DFT results

With r2SCAN+rVV10, we obtain for a vacuum-separated ZrO₂ (001) slab containing 6 cation planes and constructed from the non-centrosymmetric orthorhombic structure (space group Pca2_1) (polar axis c, in-plane lattice relaxed, with areas as cut, with 1 × (OH⁻ added on the positive face and H⁺ added on the negative face) per 27 Å² cell) (remark: not checked against measurements) a lower principal in-plane strain from the bulk's lattice (positive if tensile) of -1.66 %, a higher principal in-plane strain from the bulk's lattice (positive if tensile) of 1.17 % and an energy gained by relaxing the in-plane lattice of 10.8 meV per cation.
Calculations on an unsupported 5-cation-layer Hf₀.₅Zr₀.₅O₂ (-111) slab cleaved from the monoclinic P21/c phase (alternating Hf and Zr planes, in-plane lattice parameters relaxed, as-cut areas used, clean surfaces) with r2SCAN+rVV10 (remark: not checked against measurements) yield a lower principal in-plane strain from the bulk's lattice (positive if tensile) of -1.44 %, a higher principal in-plane strain from the bulk's lattice (positive if tensile) of -0.35 % and an energy gained by relaxing the in-plane lattice of 8.3 meV per cation.